DFT results

tetragonal Al3 Ni2 Pt1 (P4/mmm, no. 123), Cd on the Al site (Cd_Al) (14-fold site), 1 in 12 | r2SCAN+SOC | near-Fermi-level density of states (DOS, window half-width ≈ 0.4 eV) 0.407 states/eV per atom
CoZnSnO4 (Imma), neutral Zn-on-Co antisite, 28-atom cell | r²SCAN | near-Fermi-level density of states (DOS, window half-width ≈ 0.4 eV) 0.098 states/eV per atom | spin polarization ratio near the Fermi energy -94.22 % | net spin magnetisation per cell 9 μB | maximum site-projected spin moment 2.624 μB
Fe13Si2 (P-1) | PBEsol (remark: doubtful: it relaxed to a cell whose proportions differ from the given one's by over 8%) | near-Fermi-level density of states (DOS, window half-width ≈ 0.4 eV) 0.859 states/eV per atom | spin polarization ratio near the Fermi energy 22.48 % | maximum site-projected spin moment 2.305 μB
tetragonal Al1 V3 (P4/mmm, no. 123), Ti on the vanadium site (Ti_V) (9-fold site), 1 in 24 | PBEsol | near-Fermi-level density of states (DOS, window half-width ≈ 0.4 eV) 0.855 states/eV per atom
MgTi2Rh3 (P4/mmm), Pd substituting for Rh (next to 4 Mg, 6 Rh and 4 Ti), 1 in 12 | vdW-DF-cx | near-Fermi-level density of states (DOS, window half-width ≈ 0.4 eV) 0.847 states/eV per atom
Zr3GeSi (C2/m), Sn substituting for Si, 1 in 6 | PBEsol | near-Fermi-level density of states (DOS, window half-width ≈ 0.4 eV) 0.702 states/eV per atom
SrInBi2 (P4/mmm), neutral Sr-on-In antisite, 32-atom cell | MS-PBEl | near-Fermi-level density of states (DOS, window half-width ≈ 0.4 eV) 0.457 states/eV per atom
rhombohedral In3 Te4 (R-3m, no. 166), Zr on the In site (Zr_In) (site 2 of 2), 1 in 12 | r2SCAN+SOC | near-Fermi-level density of states (DOS, window half-width ≈ 0.4 eV) 0.271 states/eV per atom
Ta7Ir6 (R-3m) | HSE06 | near-Fermi-level density of states (DOS, window half-width ≈ 0.4 eV) 0.645 states/eV per atom
cubic Co1 Mn2 Sn1 (F-43m, no. 216), Cr on the Mn site (Cr_Mn) (next to 4 Mn and 4 Sn), 1 in 16 | PBEsol (remark: doubtful) | near-Fermi-level density of states (DOS, window half-width ≈ 0.4 eV) 0.939 states/eV per atom | spin polarization ratio near the Fermi energy 39.19 % | maximum site-projected spin moment 3.009 μB
trigonal Hf1 N3 Nb1 Ti1 (P3m1, no. 156), S on the N site (S_N) (next to 3 Hf and 3 Nb), 1 in 27 | HSE06 (remark: doubtful: the result may have an error that comes from the set-up or the analysis) | near-Fermi-level density of states (DOS, window half-width ≈ 0.4 eV) 0.318 states/eV per atom
hexagonal Ag6 Al4 Y1 (P-6m2, no. 187), Pb on the Ag site (Pb_Ag) (4-fold site), 1 in 18 | BEEF-vdW | near-Fermi-level density of states (DOS, window half-width ≈ 0.4 eV) 0.290 states/eV per atom
S1 Se3 Sn1 Ta1, Bi on the Se site (Bi_Se) (next to 1 Sn and 2 Ta) in a sheet, 8.33% Bi | AM05 | near-Fermi-level density of states (DOS, window half-width ≈ 0.4 eV) 0.224 states/eV per atom
hexagonal Al1 C2 Zr5 (P-6m2, no. 187), neutral Al vacancy defect (v_Al), 32-atom cell | HSE06 | near-Fermi-level density of states (DOS, window half-width ≈ 0.4 eV) 0.394 states/eV per atom
monoclinic Pt1 Ru1 (C2/m, no. 12), Pd on the Pt site (Pd_Pt), 1 in 18 | BEEF-vdW | near-Fermi-level density of states (DOS, window half-width ≈ 0.4 eV) 1.032 states/eV per atom
tetragonal Nb4 Rh1 Ti4 (I4/mmm, no. 139) | rSCAN | near-Fermi-level density of states (DOS, window half-width ≈ 0.4 eV) 1.292 states/eV per atom
trigonal Mo1 P4 Ta1 W2 (P3m1, no. 156), B on the P site (B_P) (next to 3 Mo and 3 W), 1 in 16 | PBEsol | near-Fermi-level density of states (DOS, window half-width ≈ 0.4 eV) 0.393 states/eV per atom
YbCu4Al8 (Immm) | HSEsol | near-Fermi-level density of states (DOS, window half-width ≈ 0.4 eV) 0.195 states/eV per atom
monoclinic ordered Sc3AsTe1.5Se0.5 (C2/m, no. 12), neutral Sc vacancy defect (v_Sc) (next to 2 As, 1 Se and 3 Te), 36-atom cell | LDA | near-Fermi-level density of states (DOS, window half-width ≈ 0.4 eV) 0.469 states/eV per atom
trigonal Pt1 S3 Sn1 Te1 (P3m1, no. 156) | vdW-DF (remark: doubtful: it relaxed to a cell whose proportions differ from the given one's by over 8%) | near-Fermi-level density of states (DOS, window half-width ≈ 0.4 eV) 0.401 states/eV per atom
tetragonal Ga2 Pt1 Zr2 (P4/mbm, no. 127), neutral H interstitial (H_i), 30-atom cell | r2SCAN+D3(BJ)+SOC | near-Fermi-level density of states (DOS, window half-width ≈ 0.4 eV) 0.330 states/eV per atom
hexagonal C1 Cr5 Ge3 (P63/mcm, no. 193) | HISS | near-Fermi-level density of states (DOS, window half-width ≈ 0.4 eV) 0.192 states/eV per atom | spin polarization ratio near the Fermi energy 38.58 % | maximum site-projected spin moment 3.717 μB
trigonal Ba3 Bi2 O9 Sc1 (P-3m1, no. 164), neutral Sc-on-Ba antisite (Sc_Ba) (site 2 of 2), 30-atom cell | PBEsol | near-Fermi-level density of states (DOS, window half-width ≈ 0.4 eV) 0.061 states/eV per atom
monoclinic Pt7 Rh5 (C2/m, no. 12), Al on the Pt site (Al_Pt) (next to 6 Pt and 6 Rh), 1 in 21 | r²SCAN | near-Fermi-level density of states (DOS, window half-width ≈ 0.4 eV) 1.389 states/eV per atom